## orthorhombic ordered Hf0.5Zr0.375Ti0.125 (Pmn2_1)
MN12-L results
density of states within about 0.4 eV of the Fermi energy: 0.918 states/eV per atom

## rhombohedral VHf3N4 (R-3m)
MS1 results
density of states within about 0.4 eV of the Fermi energy: 0.401 states/eV per atom

## RuSn2 (I4/mcm)
HISS results
density of states within about 0.4 eV of the Fermi energy: 0.417 states/eV per atom
GH: 79.42 GPa
E_Hill: 202.6 GPa
elastic tensor component C11: 257.7 GPa
elastic tensor component C12: 111.7 GPa
elastic tensor component C13: 90.83 GPa

## rhombohedral Ni (nickel) (R-3m), neutral vacancy (site 1 of 2), 27-atom cell
HSE06 hybrid DFT results
remark: doubtful: the run may have ended in a false, metastable or unconverged electronic or spin state
density of states within about 0.4 eV of the Fermi energy: 0.317 states/eV per atom
spin polarization ratio near the Fermi energy: -31.43 %
net spin magnetisation per cell: 22.6 Bohr magnetons
maximum local spin moment: 1.108 Bohr magnetons

## CaLa2In9 (P4/mmm), neutral In vacancy (site 4 of 4), 24-atom cell
AM05 results
density of states within about 0.4 eV of the Fermi energy: 0.553 states/eV per atom

## tetragonal Ru6NbTa2Ti3 (I4/mmm), neutral Nb-on-Ti antisite defect (site 1 of 2), 24-atom cell
r2SCAN meta-GGA results
density of states within about 0.4 eV of the Fermi energy: 1.087 states/eV per atom

## monoclinic ReMo4S8Se2 (Cm)
optB86b-vdW results
density of states within about 0.4 eV of the Fermi energy: 0.475 states/eV per atom

## B1 yttrium(III) phosphide, P-site S, 1 in 16
HSE06 hybrid DFT results
density of states within about 0.4 eV of the Fermi energy: 0.095 states/eV per atom

## orthorhombic WS2 (tungsten(IV) sulfide) (Pmn2_1)
DFT-LDA results
density of states within about 0.4 eV of the Fermi energy: 0.295 states/eV per atom

## hexagonal In9Ir2Ba (P6/mmm), Ir-site Fe, 1 in 4
r2SCAN meta-GGA results
density of states within about 0.4 eV of the Fermi energy: 0.243 states/eV per atom

## NbVMo2F12 (I4/mmm)
r2SCAN meta-GGA results
remark: not the ground state; doubtful: two programs disagree under PBEsol
density of states within about 0.4 eV of the Fermi energy: 0.303 states/eV per atom
spin polarization ratio near the Fermi energy: -10.79 %
maximum local spin moment: 2.537 Bohr magnetons

## tetragonal Al6Zn2Sr (P4/mmm), neutral vacancy on the Sr sublattice, 36-atom cell
DFT (PBEsol) results
density of states within about 0.4 eV of the Fermi energy: 0.423 states/eV per atom

## trigonal NbTa2SiC4 (P3m1), C-site P (next to 1 Nb and 3 Ta), 1 in 16
r2SCAN+SOC results
density of states within about 0.4 eV of the Fermi energy: 0.364 states/eV per atom

## orthorhombic MnV2Zr (Immm)
rev-vdW-DF2 results
density of states within about 0.4 eV of the Fermi energy: 1.093 states/eV per atom

## trigonal Ga3In2NiY3 (P31m), Ga-site Cd, 1 in 9
DFT (PBEsol) results
density of states within about 0.4 eV of the Fermi energy: 0.401 states/eV per atom

## monoclinic Al3Ga8 (C2/m)
r2SCAN meta-GGA results
density of states within about 0.4 eV of the Fermi energy: 0.349 states/eV per atom

## LaAg5 (F-43m), neutral Ag-on-La antisite, 24-atom cell
HISS results
density of states within about 0.4 eV of the Fermi energy: 0.364 states/eV per atom

## rhombohedral RhV3Hf2 (R-3m), neutral Rh-on-vanadium antisite defect, 24-atom cell
DFT (PBEsol) results
density of states within about 0.4 eV of the Fermi energy: 0.919 states/eV per atom

## Mo2ReSnS8 (Cm)
r2SCAN+rVV10 results
density of states within about 0.4 eV of the Fermi energy: 0.095 states/eV per atom

## orthorhombic Ga5Ag2Mg (Pbam)
r2SCAN meta-GGA results
density of states within about 0.4 eV of the Fermi energy: 0.306 states/eV per atom

## WMo2C3 (P-62m), neutral Mo-on-W antisite, 36-atom cell
r2SCAN+SOC results
density of states within about 0.4 eV of the Fermi energy: 0.199 states/eV per atom

## trigonal NiWP (P31m), P-site As (3-fold site), 1 in 9
r2SCAN meta-GGA results
density of states within about 0.4 eV of the Fermi energy: 0.563 states/eV per atom

## orthorhombic Fe4Sr4O11 (Cmmm), O-site S (site 1 of 3), 1 in 22
HSEsol results
remark: not the ground state
density of states within about 0.4 eV of the Fermi energy: 0.001 states/eV per atom
net spin magnetisation per cell: 34 Bohr magnetons
maximum local spin moment: 4.093 Bohr magnetons

## orthorhombic Ag2CoSc6 (Amm2)
DFT (PBEsol) results
density of states within about 0.4 eV of the Fermi energy: 1.380 states/eV per atom